Calculated properties

LiBiCl2Br2 in Cmmm, sheet, 3 layers by PBEsol+D3(BJ) -> electron affinity 4.13 eV
chalcopyrite copper indium diselenide(110) surface in I-42d, 8.3 Å film by PBE -> electron affinity 4.42 eV; vs observed: CuInSe2 (chalcopyrite, I-42d): electron affinity 4.6 eV (p-type)